(100)-oriented PbSnSe₂ surface (space group No. 129), 8.7 Å slab | r2SCAN (remark: doubtful: this method may have relaxed the cell to another structure than the given one) | ionization potential (IP): 4.8 eV
(112̄0)-oriented Mg₂HgZnTe₄ surface (space group No. 156), 9.0 Å slab | r2SCAN | ionization potential (IP): 5.7 eV
SrNiO3 (space group P63mc), (10-10) surface, 9.3 Å film | HSE06 | ionization potential (IP): 5.4 eV
(001)-oriented Y₂Sc₂CSn₂ surface (space group No. 139), 15.5 Å slab | PBEsol | ionization potential (IP): 2.8 eV
Pb3CdSeTe3 (space group Amm2), (010) surface, 8.8 Å film | PBEsol | ionization potential (IP): 4.8 eV
ScSbS₃ (space group No. 11), atomically thin sheet, 2 ML | EV93 | ionization potential (IP): 5.3 eV
CdZn3S4 (space group R3m), (11-20) surface, 7.7 Å film | PBEsol | ionization potential (IP): 6.1 eV
WSTe, atomically thin sheet | r2SCAN | ionization potential (IP): 5.1 eV
WMoS2Se2, sheet | HSE06 (remark: doubtful) | ionization potential (IP): 6.4 eV
(010)-oriented CsHgBrI₂ surface (space group No. 11), 6.7 Å slab | HSE06 | ionization potential (IP): 7.1 eV
(110)-oriented ZrRhAs surface (space group No. 216), 10.7 Å slab | r2SCAN | ionization potential (IP): 3.9 eV
(112̄0)-oriented HgGa₄P₄Se surface (space group No. 160), 5.8 Å slab | r2SCAN | ionization potential (IP): 5.7 eV
(112̄0)-oriented CsAcS₂ surface (space group No. 166), 4.4 Å slab | r²SCAN+rVV10 | ionization potential (IP): 4.5 eV
Sn₃TeSeS₄, atomically thin sheet | HSE03 (remark: doubtful) | ionization potential (IP): 6.5 eV
Cs2CeCl6 (space group P-3m1), (0001) surface, 6.0 Å film | LDA | ionization potential (IP): 7.1 eV
MgHg2SSe2 (space group Cmc21), (010) surface, 10.9 Å film | optB86b-vdW | ionization potential (IP): 5.8 eV
(100)-oriented BaAl₂Te₄ surface (space group No. 125), 4.2 Å slab | PBEsol | ionization potential (IP): 5.3 eV
(112̄0)-oriented RbMgRhCl₆ surface (space group No. 149), 6.2 Å slab | HISS | ionization potential (IP): 8.7 eV
(112̄0)-oriented FrYO₂ surface (space group No. 194), 3.5 Å slab | HISS | ionization potential (IP): 5.3 eV
Ba2HoNbO6 (space group Fm-3m), (110) surface, 8.9 Å film | HSE06 | ionization potential (IP): 5.7 eV
ordered W₀.₄Mo₀.₆S₂ (space group No. 8), atomically thin sheet, 1L | vdW-DF-cx | ionization potential (IP): 6.0 eV
(101̄0)-oriented Pb₅CdS₆ surface (space group No. 164), 7.1 Å slab | HSE06 | ionization potential (IP): 5.4 eV
AgBS₂, film with its surfaces parallel to the (100) planes, ≈13-Å-thick layer with the outermost S substituted by Se, indices in the ordered crystal's lattice basis | SCAN+rVV10 | ionization potential (IP): 5.8 eV
Bi2InS4I (space group C2/m), (010) surface, 3.9 Å film | PBEsol | ionization potential (IP): 6.3 eV
RuOsTe4 (space group P2/m), (110) surface, 9.6 Å film | HSE06 | ionization potential (IP): 5.0 eV
Cs2PoI6 (space group Fm-3m), (111) surface, 13.5 Å film | r2SCAN | ionization potential (IP): 6.1 eV
Ag4TeO5 (space group I4/m), (001) surface, 7.8 Å film | PBEsol | ionization potential (IP): 5.5 eV
2H-CdI₂, atomically thin sheet, 4 ML | PBE0@PBE | ionization potential (IP): 7.3 eV
Ruddlesden-Popper Sr3Fe2O6 (space group I4/mmm), (101) surface, 3.7 Å film | r2SCAN (remark: not the ground state) | ionization potential (IP): 4.4 eV
(100)-oriented Cs₂MgBr₄ surface (space group No. 139), 10.7 Å slab | SCAN+rVV10 | ionization potential (IP): 5.6 eV
(112̄0)-oriented Ge₅Si₄C surface (space group No. 160), 3.8 Å slab | HSE06 | ionization potential (IP): 4.9 eV
(010)-oriented ZnGePAs surface (space group No. 9), 3.9 Å slab | HSE06 | ionization potential (IP): 6.0 eV